Simulation summary

Formula	Space group	Case	Theory	Result
rhombohedral ordered NiGe0.25Si0.75	R3, No. 146	ε = +2.4% along [1-100], all other strain components zero	MACE-MPA-0 (machine-learned potential)	energy relative to the unstrained cell 5.005 meV/atom; uniaxial stress, positive in tension 5.473 GPa
trigonal ordered Ta0.5Nb0.5N	P-3m1, No. 164	sheared by +0.75% between the [1-100] and [0001] axes	MACE-MPA-0 (machine-learned potential)	energy relative to the unstrained cell 0.299 meV/atom; shear stress 1.184 GPa
orthorhombic LaYAl2O6	Imm2, No. 44	biaxial ε_∥ = +1%, (001) plane	PBE	energy relative to the unstrained cell 2.213 meV/atom; mean in-plane stress, positive in tension 3.506 GPa
Fe4CoNi	Pm	+4.5% shear strain between [100] and [010]	MEAM (force field)	energy relative to the unstrained cell 4.327 meV/atom; shear stress 2.646 GPa